| formula | symmetry | system | theory | result |
|---|---|---|---|---|
| cubic CIn2La6 | No. 225 | pressurized to 3 GPa | optPBE-vdW | average DOS within approximately ±0.2 eV of the Fermi level 1.023 states/eV per atom |
| trigonal Mo2SSe2Te | No. 156 | biaxially strained by +3% in the (0001) plane | r2SCAN+rVV10 | (0001) out-of-plane strain -1.375 % |
| trigonal F6GaKNi | No. 149 | parallel magnetic moments | WC | maximum atom-resolved spin moment 1.634 μB |
| monoclinic HfSeTaTe3 | No. 6 | - | r2SCAN+rVV10 | average DOS within approximately ±0.2 eV of the Fermi level 0.446 states/eV per atom; Voigt–Reuss–Hill shear modulus 23.27 GPa; E_VRH 56.09 GPa; νH 0.205 |